DFT results

Compound & Space group & Case & Method & Remark & Substitutional energy [eV] \\
\hline
tetragonal Al2PBi & I-42d & Te atom occupying a P lattice site (Te_P), substitution level 1/8 & r²SCAN & - & 1.39 \\
rhombohedral SnGe2Si3N8 & R-3m & P atom occupying a N lattice site (P_N) (next to 1 Ge and 3 Si), substitution level 1/16 & PBEsol & - & 2.94 \\
monoclinic Ca3Zn2Ga9 & C2/m & Zr atom occupying a Ca lattice site (Zr_Ca) (12-fold site), substitution level 1/6 & optB88-vdW & doubtful: it includes the strain energy of another functional's geometry & 0.98 \\
vacancy-ordered double perovskite Cs2TeBr6 & - & Se atom occupying a Br lattice site (Se_Br), substitution level 1/24 & optPBE-vdW & - & 2.33 \\
monoclinic AgTeO3 & P21/m & Hg atom occupying an Ag lattice site (Hg_Ag) (6-fold site), substitution level 1/8 & r²SCAN & - & 0.94 \\
monoclinic CuWO3F2 & P21/m & Ni atom occupying a Cu lattice site (Ni_Cu), substitution level 1/4 & r²SCAN & - & -0.80 \\
trigonal Pb3Ga3Ge2SbO14 & P321 & Sc atom occupying a Pb lattice site (Sc_Pb), substitution level 1/6 & HSE06 & doubtful: it includes the strain energy of another functional's geometry & -3.30 \\
trigonal Ti2MnF9 & P-3m1 & Cl atom occupying a F lattice site (Cl_F) (next to 1 Mn and 1 Ti), substitution level 1/27 & PBEsol & - & 2.55 \\